{"compound": "Bi₂PoSe₂", "space_group": "R-3m", "method": "r2SCAN+D4", "net moment [μB/atom]": 0.0}
{"compound": "LiY₂AgS₄", "space_group": "P2/m", "method": "r²SCAN", "energy of formation [eV/atom]": -1.8}
{"compound": "Li4Ge2I7Br", "space_group": "Pm", "method": "HSE06", "theoretical least direct gap [eV]": 1.84, "theoretical band gap with spin-orbit coupling [eV]": 1.73}
{"compound": "Sr(IO₃)₂·H₂O", "space_group": "C2/c", "method": "HSE06", "theoretical least direct gap [eV]": 5.23}
{"compound": "CoPS", "space_group": "Pmn2₁", "method": "r²SCAN", "theoretical band gap [eV]": 0.5, "experiment": "CoPS (pyrite-type derivative, tetragonal): band gap 0.4 eV (298 K)"}
{"compound": "Tc₅ZnGa₃Si₆", "space_group": "C2", "method": "r2SCAN, of the electrons alone, at long wavelengths", "refractive index": 4.656, "birefringence": 0.413}
{"compound": "KAl(SO₄)₂", "space_group": "P-3", "method": "r²SCAN", "theoretical least direct gap [eV]": 7.06}
{"compound": "B2 FeRh", "space_group": "Pm-3m", "method": "r²SCAN", "net moment [μB/atom]": 2.2, "experiment": "saturation moment per atom 1.85 μB (CsCl-type, polycrystal, 52.0 at.% Rh; high-temperature ferromagnetic phase, extrapolated to 0 K, magnetization)"}
{"compound": "SeO₂", "space_group": "P2₁2₁2₁", "method": "r²SCAN", "density [g/cm³]": 4.03, "energy above competing phases [meV/atom]": 21, "cohesive energy [eV/atom]": 3.42, "experiment": "SeO2 (selenolite, tetragonal, P42/mbc): density 4.161 g/cm³ (299 K, X-ray diffraction)"}
{"compound": "CsHgNbTe4", "space_group": "I-4", "method": "HSE06", "theoretical band gap [eV]": 1.8}
{"compound": "LaB₂O₄Cl", "space_group": "P-1", "method": "r²SCAN", "energy of formation [eV/atom]": -3.0}
{"compound": "Tm₂AlGe₃", "space_group": "Pnma", "method": "r²SCAN", "energy of formation [eV/atom]": -0.7}
{"compound": "KTaN₂", "space_group": "R-3m", "method": "r2SCAN+rVV10", "volume [Å³/atom]": 14}
{"compound": "CuPaCl₆", "space_group": "R3", "method": "r²SCAN", "remark": "without LO-TO splitting", "top optical phonon [cm-1]": 324}
{"compound": "Cs₂OsWO₈", "space_group": "I-42m", "method": "r2SCAN, of the electrons alone, at long wavelengths", "refractive index": 1.756, "birefringence": 0.109}
{"compound": "Sr₂SBr₂", "space_group": "P-3m1", "method": "GGA-PBEsol", "change of the gap with temperature near 300 K at a fixed lattice [meV/K]": -0.722, "electronic permittivity in PBEsol": 3.6, "static permittivity in PBEsol": 7.2, "mean energy of the polar phonons in PBEsol [meV]": 28}
{"compound": "IrZn2", "space_group": "P4/mmm", "method": "r²SCAN", "energy of formation [eV/atom]": -0.3}
{"compound": "Cs₂MgMnBr₆", "space_group": "Fm-3m", "method": "r2SCAN+rVV10", "largest atomic moment [μB]": 4.49, "magnetisation [T]": 0.00, "lead of parallel spins over the best other order [meV per magnetic atom]": -6}
{"compound": "Cs₂NaBAs₂", "space_group": "Immm", "method": "r2SCAN+rVV10", "remark": "without LO-TO splitting", "top optical phonon [cm-1]": 980}
{"compound": "AlH₃", "space_group": "R-3c", "method": "r²SCAN", "energy of formation [eV/atom]": -0.1, "experiment": "formation enthalpy -12 kJ/mol, or -0.031 eV/atom (298 K, calorimetry)"}
{"compound": "BaPb2", "space_group": "P-3m1", "method": "HSE06 with spin-orbit coupling", "band gap by HSE06 with spin-orbit coupling [eV]": 0.00, "inversion energy by HSE06 (negative if inverted) [eV]": -2.86, "topological band gap by HSE06 [eV]": 0.00}
{"compound": "BiRhTe", "space_group": "P2₁3", "method": "rev-vdW-DF2", "density [g/cm³]": 10.29, "energy above competing phases [meV/atom]": -63, "experiment": "BiRhTe (pyrite type): density 10.61 g/cm³ (298 K, X-ray density)"}
{"compound": "NaAgSc₂S₄", "space_group": "C2/m", "method": "r²SCAN", "volume [Å³/atom]": 20}
{"compound": "RbF₃", "space_group": "I4/mcm", "method": "r2SCAN+rVV10", "density [g/cm³]": 3.44, "energy above competing phases [meV/atom]": 18, "cohesive energy [eV/atom]": 2.47}
{"compound": "TlI₃", "space_group": "R-3m", "method": "r2SCAN, of the electrons alone", "birefringence": 1.366, "refractive index": 2.542}
{"compound": "Pt2BeZn", "space_group": "P4/mmm", "method": "GGA-PBE", "net moment [μB/atom]": 0.0}
{"compound": "KAuHg2H2", "space_group": "Immm", "method": "r2SCAN+rVV10 with independent particles and r2SCAN+rVV10's gap, at long wavelengths", "long-wave birefringence by independent particles": 0.811, "long-wave refractive index by independent particles": 3.07}
{"compound": "BiTeI", "space_group": "P3m1", "method": "vdW-DF3-opt2", "volume [Å³/atom]": 38}
{"compound": "CuInGeSe₄", "space_group": "I-4", "method": "r2SCAN+rVV10, averaged at 300 K", "mean hole mass [mₑ]": 0.84}
{"compound": "LiBC", "space_group": "P6₃/mmc", "method": "r2SCAN+rVV10", "net moment [μB/atom]": 0.0}
{"compound": "SrZnO₂", "space_group": "Pnma", "method": "r²SCAN", "net moment [μB/atom]": 0.0}
{"compound": "BaCu₂O₂", "space_group": "I4₁/amd", "method": "r2SCAN+rVV10", "theoretical band gap [eV]": 1.6}